Calculated properties

compound	symmetry	case	theory	density of states within about 0.4 eV of the Fermi level [states/eV per atom]
BrClTh	P21/m, monoclinic	sulfur on the bromine site (SBr), 1 in 8	optB86b-vdW	0.484